At the CCSD(T)//ωB97X-D3(BJ) level, the protolytic elimination of HCl from Rh(OH)2Cl + H2O to form Rh(OH)3 in the gas phase (remark: the same calculation in ωB97M-V missed its lab check on activation energies; its basis overbinds saddles with such heavy atoms, so the barrier is probably too low) shows an activation enthalpy at 298 K relative to the separated reactants on the singlet surface of 53.6 kJ/mol.

At the r²SCAN+rVV10 level, the etch step (*N)2SiF2 + Cl(g) → (*N)SiClF2 + *N• (Cl• breaking the Si-N back bond, from the Si side; once the site has reacted with 1 HF; the site also has a dative bond to *NH2) on (0001)-oriented β-Si3N4 with a mixed surface termination of F (6.0 per nm²) and NH (6.0 per nm²) (1.50 nm² surface cell) (remark: the saddle covers only a later part of the step; the saddle may be that of another motion) shows an atomic charge of the reacting N atom at the transition state from Bader analysis of -1.75 e, an atomic charge of the reacting Si atom at the transition state from Bader analysis of 3.24 e and an atomic charge of the reacting Cl atom at the transition state from Bader analysis of -0.78 e.